{"compound": "Be1 Cd1 S1 Se1(11-20) surface", "space_group": "P3m1", "system": "13.3-Å-thick slab", "method": "mTASK", "electron affinity [eV]": 2.3}
{"compound": "SnPt3S2Se6", "space_group": "Pm", "system": "sheet, 2 layers", "method": "r²SCAN+D3(BJ)+SOC", "remark": "doubtful", "electron affinity [eV]": 4.9}